Calculated properties

GGA-PBEsol gives La-substituted Pbca HfO2 (antipolar orthorhombic), La/(all cations) = 12.5%, compensating O vacancy site fraction = 3.12% (clamped to the polar phase's (001) plane at +2% biaxial strain, in its own lowest orientation, one quasi-random Hf28La4O62 cell) (remark: not checked against measurements) a shortest pseudocubic lattice parameter of 4.996 Å, an intermediate pseudo-cubic cell parameter of 5.193 Å and a length of the longest pseudocubic cell edge of 5.366 Å.
harmonic transition-state theory on optB88-vdW//rev-vdW-DF2 predicts that the dissociation of adsorbed HCHO into adsorbed HCO and H on Cl-precovered Rh(111) (6.0 Cl atoms per nm²) (1.01 nm² cell) (remark: the same calculation in rev-vdW-DF2 missed its lab check on clean surfaces' barriers) has a log10 of the forward rate constant in s⁻¹ at 200 °C of 9.9, a log10 of the forward rate constant in s⁻¹ at 300 °C of 10.2, a log10 of the forward rate constant in s⁻¹ at 400 °C of 10.5 and a log₁₀(k_−1/s⁻¹), reverse step, per site with θ = 1 for each reacting adsorbate, T = 300 °C of 7.3.
RPBE on r2SCAN geometries predicts that the recoil ejection of AlF from the surface of fluorinated α-Al2O3(0001), with 15.3 bridging F per nm², then modified (O replaced by 2 F: 2.9 per nm²) (kick along the outward normal to the group AlF as a whole, which has 5 Al-F bonds to the surface and whose Al lies 1.35 Å below the highest atom, 1.37 nm² cell at 0 K) (remark: not checked against measurements) has a frozen-fragment dissociation energy for loss of neutral AlF of 11.79 eV.
harmonic transition-state theory on rev-vdW-DF2 gives HI* dissociation into H* and I* on F-covered Ir(111) (13.6 F atoms nm⁻²) (1.03 nm² cell) (remark: this method missed its lab check on clean surfaces' barriers; an adsorbed state may be short-lived) a log10 of the forward rate constant in s⁻¹ at 200 °C of 10.7, a log10 of the forward rate constant in s⁻¹ at 300 °C of 11.0 and a log10 of the forward rate constant in s⁻¹ at 400 °C of 11.3.